First-principles data

one Mn atom on free-standing pristine monolayer 1H-WS2 | r²SCAN+rVV10 (remark: this method missed its lab check) | E_b at the lowest-energy site, relative to the free atom (positive = bound): 0.63 eV | energy at the penetration transition state, referenced to the free atom: 2.08 eV | relative energy of the deepest site (zero: Mn atom in its bulk): 2.83 eV | energy of the penetration transition state referenced to bulk Mn: 5.53 eV
free-standing defect-free H-phase WSe₂ monolayer with one Pd adatom, at 6% biaxial tensile strain | RPBE on r²SCAN+rVV10 geometries (remark: the same calculation in r2SCAN+rVV10 missed its lab check) | E_b at the lowest-energy site, relative to the free atom (positive = bound): 1.56 eV | energy at the penetration transition state, referenced to the free atom: 0.35 eV
cubic aluminium (Al) in Fm-3m, #225, F-H pair (F off-centre on a vacant Al site and interstitial H), 108-site supercell, 2.66 Å apart, sharing 1 host neighbour, F beside 3 Al, H beside 4 Al | r²SCAN (remark: not checked against measurements; may include binding to the vacancy beside F; the interaction reaches far, so further shells and periodic images may matter) | E_b (positive if bound): 0.030 eV
single Co atom on freestanding 1T-PtSe₂ monolayer with one Se vacancy in the top Se layer | RPBE on r²SCAN+rVV10 geometries (remark: the same calculation in r2SCAN+rVV10 missed its lab check) | E_b at the lowest-energy site, relative to the free atom (positive = bound): 3.41 eV | energy at the penetration transition state, referenced to the free atom: -1.72 eV | energy at the most stable site relative to an adatom on the pristine sheet: -1.73 eV | transition-state energy of through-layer migration, adatom on the pristine layer as reference: -0.03 eV